DFT results

Formula  Space group  Theory  min. optical phonon freq. at Γ (imag. as negative) [cm⁻¹]
barium lead tin oxide (Ba$_2$PbSnO$_6$)  C2/m  MACE-MPA-0 (machine-learned potential)  41.86